r2SCAN+rVV10 predicts that one Bi atom on free-standing monolayer h-BN with a four-atom hole (one N and its three neighbours) whose 6 rim atoms are replaced by O (where it lands, in a periodic sheet of 68 atoms) has a HOMO energy referenced to vacuum at the atom-bearing face of -4.80 eV and a LUMO energy relative to the vacuum level on the atom's side of -2.38 eV. HSE06-D3//r2SCAN+rVV10 gives iPrOH adsorbed on hydroxylated hexagonal La2O3(0001), with 10.0 OH per nm² (coverage 0.83 per nm², intact) (remark: not checked against measurements; one of several forms of this termination; the surface is metastable, as it has a lower form) a binding energy to the surface (negative if bound) of -1.21 eV. r²SCAN gives an O atom (bonded to 3 Ga; 2.65 Å from the defect) at an O vacancy holding one H (charge +1; as H on metal; the missing O was bonded to 3 Ga; nearest metals Ga at 1.9 Å, Ga at 2.1 Å, Ga at 2.3 Å, In at 3.0 Å and Ga at 3.4 Å) in amorphous InGaO_x (In/Ga = 1/5) (remark: such values missed their lab check; a learned potential made the glass) a NQCC C_Q for ¹⁷O of 5.60 MHz and an electric field gradient asymmetry parameter of 0.04. rev-vdW-DF2 predicts that the CH2CH2CH2C adsorbate on Ru(0001) has a q_ads (Bader) of -0.65 e, a ΔΦ_ads at an area of 1.02 nm² per adsorbate of -0.65 eV and a highest harmonic wavenumber of the adsorbate of 2955 1/cm. B2GP-PLYP-D3(BJ)//ωB97X-D3(BJ) gives the dissociative (e,2e) reaction of gas-phase RuH leading to H⁺ and atomic Ru (remark: not checked against measurements; an atom's spin-orbit lowering may be too small) a thermodynamic energy threshold E_thr at 0 K of 16.10 eV. r2SCAN+rVV10 predicts that the reaction O-Mo(NMe2)3* + H2O → O-Mo(NMe2)2(OH)* + HNMe2 (co-reactant's ligand exchange; following O-H* + Mo(NMe2)4 → O-Mo(NMe2)3* + HNMe2; the grafted Mo is bonded to one O of the surface) on silanol-terminated SiO2(101) in the α-cristobalite structure, α_OH = 4.9 OH/nm² (single silanols only) (1.63 nm² cell) has a d_Mo-O (new bond, final state) of 1.94 Å and a d_H-O (new bond, final state) of 0.97 Å. r²SCAN predicts that interstitial hydrogen in amorphous Ga2O3 (charge -1, with H bonded to Ga at 1.60 Å, and 2.55 Å from the nearest O) (remark: a learned potential made the glass; this method's wavenumbers just missed their lab check) has a highest harmonic vibrational frequency of H of 1734 1/cm and a net atomic charge of H from Bader analysis of -0.45 e. r2SCAN+rVV10 gives the reaction NH2* + Si(nBu)(OH)3 → C4H11O3Si* + NH3 (Si(nBu)(OH)3 = butyltrihydroxysilane) on amorphous Si3N4 with 4.3 NH2 and 4.3 NH per 100 Å² of surface (1.16 nm² cell) (remark: one patch of a glass that a learned potential made; the slab has a lower form) a H–N separation at the saddle point for the bond that forms of 1.05 Å, a Si–O separation at the saddle point for the bond that forms of 2.51 Å, an O–H separation at the saddle point for the bond that breaks of 1.69 Å and a lower bound on the imaginary frequency of the transition state of 132 1/cm.